[r²SCAN] ScZrNiRu (space group F-43m): electronic DOS at the Fermi energy = 0.62 per eV per atom
[r²SCAN] La2PdSn3 (space group Pmm2): electric field gradient Vzz at Pd = 10.3 ×10²¹ V/m², ηQ(Pd) = 0.58, magnitude of the Pd quadrupole coupling constant = 165 MHz, highest ν_NQR(Pd) = 46.9 MHz